DFT results

amorphous SiO2 with 4.1 OH per nm², reaction Mo(CO)6 → Mo(CO)5* + CO at a full inhibitor layer of pivalic acid (bound by tBuCOOH + OH* → C5H9O2* + H2O; 2.8 per nm²), less one molecule per cell,, 1.45 nm² cell by HSE06-D3(BJ)//r2SCAN+rVV10 (remark: not checked against measurements; one patch of a glass that a learned potential made; the slab has a lower form) -> energy of the transition state with respect to the separated reactants 0.67 eV, activation energy Ea referenced to the adsorbed state 1.41 eV, change in transition-state energy due to the inhibitor (inhibited − uninhibited, most favorable site on each) 0.41 eV, reaction energy with the products still adsorbed, referenced to the separated reactants 0.26 eV, ΔE, separated reactants → separated products 0.55 eV
clean m-HfO₂(-111), etch step CH3Cl(g) → CH3 (on 1 O) + Cl (on 1 Hf) (CH3Cl breaking its C-Cl bond), 1.31 nm^2 surface supercell by rev-vdW-DF2//r2SCAN+rVV10 (remark: not checked against measurements) -> activation energy Ea, referenced to the adsorbed state 1.24 eV, ETS − E_separated reactants 0.58 eV, Ea,rev 2.22 eV, overall barrier (largest rise from any state to a later one) 1.24 eV
beta-Si₃N₄ (0001) surface bearing 6.0 NH₂ and 6.0 NH per nm², etch step (*N)2(*NH)SiF + COF2(g) → (*N)2SiF2 + *NH(COF) (COF2 breaking the Si-N back bond (to *NH)), 1.50 nm^2 surface supercell by HSE06-D3(BJ)//r2SCAN+rVV10 (remark: r2SCAN+rVV10 missed its lab check on barriers) -> activation energy Ea, referenced to the adsorbed state 2.71 eV, ETS − E_separated reactants 2.40 eV, Ea,rev 0.69 eV, overall barrier (largest rise from any state to a later one) 2.71 eV
second intermediate in the aqueous cleavage of the Si-Si bond of SiH2(OH)-Si(OH)3 (a cluster model of silicon) by water, 3 further explicit waters, in pure water, associative path; at this point: with the bond broken and a new group on the center by B3LYP-D4/C-PCM -> r(Si–Si_leaving) 4.600 Å
gas-phase DEA reaction e⁻ + AlS → Al⁻ + S by PBE0-D3(BJ)//ωB97X-D3(BJ) (remark: not checked against measurements) -> thermochemical threshold at 0 K 3.69 eV
thiophene adsorbed on bare CoSi2(111), ending in a Si-Co-Si trilayer, adsorbed as the whole molecule, 0.91 per square nanometre by r2SCAN+rVV10 (remark: not checked against measurements) -> adsorption energy E_ads (negative = exothermic) -1.46 eV
gas-phase dissociation PH2Me → PH2 + CH3 by ωB97M-V//ωB97X-D3(BJ) (remark: not checked against measurements) -> bond dissociation energy (BDE) at 0 K 3.06 eV
CH₂C(C)CCH adsorbed on Ru/Si-terminated CsCl-type RuSi(110) by optB88-vdW//rev-vdW-DF2 (remark: the same calculation in rev-vdW-DF2 missed its lab check) -> formation energy w.r.t. CH₄(g) + H₂(g) 7.30 eV
amorphous phase of In-Ga-Zn-O with 1:2:1 cation stoichiometry, Ga atom (bonded to 4 O; to 5 O without the defect; 3.97 Å from the defect) at an O vacancy holding one H (charge +1; as H on metal; the missing O was bonded to 1 In, 2 Ga and 1 Zn; nearest metals Ga at 1.8 Å, Ga at 2.1 Å, In at 2.2 Å, Zn at 2.4 Å and Zn at 3.6 Å) by HSE06 on r2SCAN geometries (remark: such values missed their lab check; a learned potential made the glass) -> C_Q(⁷¹Ga) -16.3 MHz
dissociation of adsorbed CH₃C into adsorbed CH₂C and H on Pt(111) by harmonic transition-state theory on RPBE//rev-vdW-DF2 -> log10(kf/s⁻¹) at 200 °C -0.5, log10(kf/s⁻¹) at 300 °C 1.8, log10(kf/s⁻¹) at 400 °C 3.5, log10 of the reverse rate constant in s⁻¹ at 300 °C, per site at unit coverages 6.3
the aqueous equilibrium [Ni(H2O)6]²⁺ + C2H4N4 ⇌ [Ni(C2H4N4)(H2O)5]²⁺ + H2O, ligand, in any protonation state: 3-amino-1,2,4-triazole by r2SCAN-D4/SMD//B3LYP-D4 with no outer waters (remark: the same calculation in ωB97M-V/SMD missed its lab check; the method's mean absolute error on like measurements is 8.8 log units) -> log₁₀ K_bind (25 °C) 3.7
gaseous [LiBr]2, name: lithium bromide dimer by ωB97M-V without VV10//ωB97X-D3(BJ) (remark: not checked against measurements) -> electronic contribution to the mean static polarizability 9.47 Å3